Computed values

HSE06-D3(BJ)//r2SCAN+rVV10 predicts that Mo(CO)6 adsorbed on a full inhibitor layer of CF3COOH (bound by CF3COOH + OH* → C2O2F3* + H2O; 3.4 per nm²) on amorphous SiO<sub>2</sub> with 4.1×10¹⁴ OH/cm² (A = 1.45 nm² per cell) (remark: not checked against measurements; one patch of a glass that a learned potential made; the slab has a lower form) has a molecular ΔE<sub>ads</sub> (negative for binding) of -0.51 eV.